{"formula": "Ir", "sg": "Fm-3m, #225", "case": "arsenic replacing iridium at the intrinsic stacking fault on the (111) plane", "xc": "r2SCAN", "QTAIM charge of As in the site adjacent to the fault plane [e]": 0.36, "shortest interatomic distance from As at the site adjacent to the fault plane (closest site) [Å]": 2.694, "Bader charge of As far from the fault [e]": 0.35, "distance between As and its closest neighboring atom, far from the fault [Å]": 2.726, "relaxation volume far from the fault [Å³]": 1.3}
{"formula": "CuAu-I ordered InGaAs2", "sg": "P-4m2", "case": "vacancy of As next to a vacancy of In, In and Ga in alternate (001) planes (the real alloy is mostly random), charge 0", "xc": "r2SCAN", "q_Bader(As) for one atom 2.8 Å from the defect center [e]": -0.53, "avg. Bader charge (2 As sites, 3.0 Å from defect center) [e]": -0.53, "q_Bader(In) for one atom 3.6 Å from the defect center [e]": 0.67, "avg. Bader charge (2 Ga sites, 3.7 Å from defect center) [e]": 0.62, "avg. Bader charge (2 As sites, 4.2 Å from defect center) [e]": -0.68, "q_Bader(Ga) for one atom 4.2 Å from the defect center [e]": 0.64}